First-principles data

anatase-type ZrO2
functional: PBEsol
remark: doubtful
hole mass (harmonic mean over directions): 1.184 m_e

gallium aluminum arsenide (Ga5AlAs6) (space group R3)
functional: PET-MAD-S 1.6 (machine-learned potential)
volume: 22.9 Å³/atom

Sb2GaP2As (space group P3m1)
functional: r²SCAN
remark: doubtful: it relaxed to a cell whose proportions differ from the given one's by over 8%
volume: 30.2 Å³/atom

Hf2SnGeO8 (space group Immm), at 7.5 GPa
functional: MACE-MPA-0 (machine-learned potential)
lowest optical phonon at the zone centre (negative if imaginary): 46.44 cm⁻¹

magnesium cadmium zinc sulfide (MgCdZn2S4) (space group P3m1)
functional: PBEsol+U
hole mass (harmonic mean over directions): 0.559 m_e

sodium tantalum niobium oxide (Na3TaNb2O9) (space group Amm2)
functional: PBEsol
density: 5.202 g/cm³
mean distance to the nearest neighbour: 2.036 Å
lattice constant a: 11.77 Å
lattice constant b: 5.590 Å
lattice constant c: 5.625 Å
mean distance from the Na site to its 12 nearest neighbours: 2.802 Å

NaSbS3 (space group R3c)
functional: PET-OMAD-S (machine-learned potential)
energy of formation: -0.30 eV/atom

LaGaTe2H2 (space group Pmm2)
functional: PBE
volume: 22.5 Å³/atom